DFT results

[DFT-PBEsol] ordered ZrTa₀.₅Nb₁.₅N₃ in Pm, no. 6, substitutional C on the N site (C_N) (next to 3 Nb and 3 Zr), sublattice concentration 1/12 (remark: doubtful: it relaxed to a cell whose proportions differ from the given one's by over 8%): energy of substitution = 1.68 eV
[r2SCAN+SOC] Al₉LaCa₂ in R3̄m, no. 166, substitutional Hf on the Ca site (Hf_Ca), sublattice concentration 1/8: density of states N(E) averaged over approximately EF ± 0.4 eV = 0.419 states/eV per atom